First-principles data

MnCo2Al (P4/mmm), neutral Co vacancy, 32-atom supercell, elemental reference states by MACE-MPA-0 (machine-learned potential) => E_f 1.4 eV
CrMn2InN (Cmmm), neutral Mn-on-Cr antisite defect, 30-atom supercell, elemental reference states by r²SCAN (remark: doubtful: the cell may not be fully relaxed) => E_f -0.3 eV
Ag2Al5 (I4/mmm), neutral N at an interstitial site, Ag-rich limit, 35-atom supercell by MS-B86bl (remark: doubtful: it includes the strain energy of another functional's geometry) => E_f -0.5 eV
InSb2O4Br (P4/mmm), neutral Sb-on-In antisite defect, 32-atom supercell, elemental reference states by SevenNet-0 (machine-learned potential) => E_f 1.5 eV
In4Ga3AlSe8 (P-42m), neutral In vacancy, 32-atom supercell, elemental reference states by MS-PBEl (remark: doubtful: it includes the strain energy of another functional's geometry) => E_f 0.9 eV
InCu3Ga4O8 (Pmm2), neutral Cu vacancy (site 2 of 3), 32-atom cell, from the pure elements by r2SCAN+D3(BJ) => E_f 0.6 eV
HgZnSTe (P3m1), neutral Te vacancy (site 3 of 3), 36-atom supercell, elemental reference states by LDA (remark: doubtful: it includes the strain energy of another functional's geometry) => E_f 1.5 eV
NiCu3Al6 (P3m1), neutral Al vacancy (site 1 of 6), 30-atom supercell, elemental reference states by r²SCAN => E_f 1.3 eV